Calculations on amorphous Ti72C18N10 (melt-quenched) with DFT-PBEsol (remark: a learned potential made the glass) yield a shortest N–N nearest-neighbor distance of 2.59 Å, a smallest distance between nitrogen and carbon atoms of 2.61 Å, a smallest distance between nitrogen and titanium atoms of 1.90 Å, a shortest C–C nearest-neighbor distance of 2.72 Å, a smallest distance between carbon and titanium atoms of 1.98 Å and a shortest Ti–Ti nearest-neighbor distance of 2.42 Å.